an As dangling bond (backed by one Al, one Ga and one In) near the interface of Al2O3 on As-terminated In0.5Ga0.5As(001), 0.8 Å into the In0.5Ga0.5As from interface 2, the lower As-terminated (001) face of In0.5Ga0.5As against Al2O3, Fermi level at the VBM of In0.5Ga0.5As, against H2 molecules by DFT-HSE06 (remark: one site in one model; the carrier is trapped on other atoms nearby; not checked against measurements) → formation energy in charge state 0, referenced to the H-passivated site 0.39 eV
a Ga dangling bond (backed by three N) near the interface of Si3N4 on the polar faces of Al0.25Ga0.75N, 0.6 Å into the Al0.25Ga0.75N from interface 1, the metal face, (0001), of Al0.25Ga0.75N against Si3N4, Fermi level at the VBM of Al0.25Ga0.75N, against H2 molecules by DFT-r2SCAN (remark: one site in one model; not checked against measurements) → formation energy in charge state +1, referenced to the H-passivated site -0.98 eV, formation energy in charge state 0, referenced to the H-passivated site 1.21 eV
SiO<sub>2</sub> on (110)-oriented Si, Si dangling bond (backed by three Si, a centre of the Pb family) near the interface, 0.9 Å from interface 2 into Si, Fermi energy at the Si VBM, chemical potential from H<sub>2</sub> molecules by DFT-HSE06 (remark: one site in one model; not checked against measurements) → formation energy in charge state +1, referenced to the H-passivated site 0.88 eV, formation energy in charge state 0, referenced to the H-passivated site 1.03 eV, formation energy in charge state -1, referenced to the H-passivated site 2.16 eV
near-interface N-Ga3 dangling bond for Al<sub>2</sub>O<sub>3</sub> on GaN(0001), in GaN, 1.3 Å from interface 2 (Al<sub>2</sub>O<sub>3</sub> on N-face GaN(000-1)), E<sub>F</sub> at the GaN VBM, referenced to molecular H<sub>2</sub> by HISS (remark: one site in one model; not checked against measurements) → formation energy in charge state 0, referenced to the H-passivated site 2.58 eV, formation energy in charge state -1, referenced to the H-passivated site 4.36 eV
threefold-coordinated Si atom (Si_3≡Si•) near the interface of Al-doped HfO<sub>2</sub>/SiO<sub>2</sub> on Si(001), 0.7 Å into the Si from interface 1, the upper (001) face of Si against SiO2, Fermi level at the VBM of Si, against H2 molecules by HISS (remark: one site in one model; not checked against measurements) → formation energy in charge state +1, referenced to the H-passivated site 1.06 eV, formation energy in charge state 0, referenced to the H-passivated site 1.18 eV, formation energy in charge state -1, referenced to the H-passivated site 2.38 eV
Si dangling bond back-bonded to two Si and one O near the Al<sub>2</sub>O<sub>3</sub>/Si(001) interface, 0.6 Å into the Si from interface 2, the lower (001) face of Si against Al2O3, Fermi level at the VBM of Si, against H2 molecules by DFT-r2SCAN (remark: one site in one model; not checked against measurements) → formation energy in charge state +1, referenced to the H-passivated site 1.14 eV, formation energy in charge state 0, referenced to the H-passivated site 1.14 eV, formation energy in charge state -1, referenced to the H-passivated site 1.42 eV
dangling bond on an N atom bonded to two Si, near the Si<sub>3</sub>N<sub>4</sub>–Si(001) interface, 0.1 Å into a-Si<sub>3</sub>N<sub>4</sub> from interface 2, E<sub>F</sub> = E<sub>VBM</sub>(Si), H<sub>2</sub> molecule reference by DFT-r2SCAN (remark: one site in one model; not checked against measurements) → formation energy in charge state +1, referenced to the H-passivated site 3.66 eV, formation energy in charge state 0, referenced to the H-passivated site 2.12 eV, formation energy in charge state -1, referenced to the H-passivated site 2.12 eV
an As dangling bond (backed by two Ga and one As) near the interface of Al2O3 on As-terminated GaAs(001), 1.2 Å into the GaAs from interface 2, the lower As-terminated (001) face of GaAs against Al2O3, Fermi level at the VBM of GaAs, against H2 molecules by HISS (remark: one site in one model; not checked against measurements) → formation energy in charge state -1, referenced to the H-passivated site 0.39 eV
Si dangling bond (three C back bonds) near the interface of SiO<sub>2</sub> with the polar faces of 4H-SiC, 0.8 Å into the 4H-SiC from interface 1, the Si face, (0001), of 4H-SiC against SiO2, Fermi level at the VBM of 4H-SiC, against H2 molecules by HISS (remark: one site in one model; not checked against measurements) → formation energy in charge state +1, referenced to the H-passivated site -0.55 eV, formation energy in charge state 0, referenced to the H-passivated site 1.45 eV, formation energy in charge state -1, referenced to the H-passivated site 4.99 eV